Computed values

- monoclinic Ca4GeN4 (space group P21/c), O on the N site (O_N), Wyckoff 4e, x = 0.09, y = 0.75, z = 0.51: HSE transition level ε(+/0) measured from the VBM 2.43 eV, transition level ε(+/0) measured down from the CBM 0.02 eV